First-principles data

| crystal | space group | method | result |
|---|---|---|---|
| ordered ZnIn1.5Al0.5O4 | R-3m | GGA-PBEsol | c33 271.0 GPa; c44 64.62 GPa; νH 0.311; longitudinal sound speed in the polycrystalline material 6.269 km s⁻¹; transverse sound velocity vt of the polycrystalline aggregate 3.286 km s⁻¹; θD from elastic constants 479.5 K |
| Ti2RhPdGa2 | P-6m2 | GGA-PBEsol | c33 269.1 GPa; c44 28.61 GPa; direction-averaged ωp 4.272 eV; ħω_p,ab 3.653 eV; ωp ∥ c 5.296 eV; bulk resistivity × MFP, directional mean 12.80 10⁻¹⁶ Ω m² |
| LaCuAs | P6_3/mmc | HSE | c33 130.9 GPa; c44 58.71 GPa; νH 0.231; longitudinal sound speed in the polycrystalline material 4.846 km s⁻¹; transverse sound velocity vt of the polycrystalline aggregate 2.868 km s⁻¹; θD from elastic constants 340.0 K |
| In3BP4 | P-4m2 | GGA-PBEsol | c33 132.6 GPa; c44 46.14 GPa; νH 0.299; empirically predicted hardness HV 5.559 GPa; longitudinal sound speed in the polycrystalline material 5.251 km s⁻¹; transverse sound velocity vt of the polycrystalline aggregate 2.812 km s⁻¹ |